[GGA-PBE] FeCo2B (space group Pnma): largest atomic moment = 2.30 μB, magnetisation = 1.43 T, size of the spin polarisation at Fermi level = 67 %, lead of parallel spins over the best other order = 90 meV per magnetic atom
[r2SCAN meta-GGA] Ni2SnTe (space group P-6m2): density = 8.68 g/cm³, cohesive energy = 3.93 eV/atom, states at Fermi level = 0.43 per eV per atom
[r²SCAN+U+rVV10 fit to orders] LiTi2Cl6 (space group P-1), transition: Curie: Curie-Weiss temperature by the fit to orders = 553 K
[a fit to the RPA's screening (on r²SCAN's bands)] LiPO3 (space group I-42d): inverse range of the screening = 1.40 Å⁻¹